| Compound | Space group | Method | Result |
|---|---|---|---|
| PtScF6 | P-1 | r2SCAN | maximum on-site magnetic moment 0.55 Bohr magnetons; saturation magnetization 0.00 T; min(E_non-FM) − E_FM -1 meV per magnetic atom |
| copper dichromate | P21 | r²SCAN+U | crystal density 3.45 g/cm3; E_compound − E_competing phases 29 meV/atom |
| BaRu2O5F2 | C2 | HSE06 | enthalpy of formation -1.7 eV/atom |
| Heusler ScPd2In | Fm-3m | r2SCAN | G-modulus 44 GPa; Young's modulus E 119 GPa |